Calculated properties

FeSi15H14 (space group P1, #1) | r2SCAN | V/N 13.3 Å^3/atom
Nb5Pb2Te2 (space group Cmmm) | r²SCAN+rVV10 | net magnetization 0.00 μB/atom
LiAlP2Se6 (space group P-31c) | HSE06 | computed E_gap 2.80 eV
Mg31Zn8RuO40 (space group P4/mmm), interstitial H | the study of a defect (r²SCAN, against HSE06's band edges) | defect formation energy E_f (E_F at midgap, most favorable chemical potentials) 3.21 eV
CaSnGeO5 (space group C2/c), put: donor, on: anion, density: saturated, kelvin: 300, level: hse06-edges | py-sc-fermi, on r²SCAN's energies with HSE06's band edges | base-10 logarithm of the conduction-band electron concentration (cm⁻³) at T = 300 K 6.8 | log₁₀ N_D (dissolved donors, cm⁻³) 15.0 | Fermi level position below the conduction band minimum at 300 K 0.71 eV
Mg2Mn2Ta2O9 (space group P-3c1) | HSE06 | largest atomic magnetic moment 4.22 μ_B | J_s 0.00 T | magnetic energy difference ΔE = E_other − E_FM (lowest-energy other order) -38 meV per magnetic atom
SrZrSe3 (space group Pnma, #62) | HSE06 | computed lowest direct bandgap 0.82 eV | computed SOC-corrected band gap 0.76 eV | volumetric mass density 5.29 g/cc | ΔE vs. competing phases 25 meV atom⁻¹
SrO (space group P63/mmc, #194) | r2SCAN | enthalpy of formation -2.89 eV/atom [experiment: SrO (Fm-3m): formation enthalpy = -590.4 kJ/mol (298 K)]
LaAgTe2 (space group P21/c, #14) | r²SCAN+rVV10 | shear modulus μ 22 GPa | modulus of elasticity in tension 57 GPa
Be9Zn3As4Te6 (space group C222, #21) | r2SCAN | enthalpy of formation -0.30 eV/atom
Pt27Cu5 (space group Cmmm, #65), (111) surface plane | r2SCAN | surface energy per unit area 2.00 J m⁻²
BaThTa4Si4C2 (space group P4/mmm, #123), (001) surface plane | r2SCAN | work function Φ 1.49 eV